DFT results

[r²SCAN+D3(BJ)] Zn4Te3Se (P-43m) (remark: doubtful: it includes the strain energy of another functional's geometry): formation energy = -0.6 eV/atom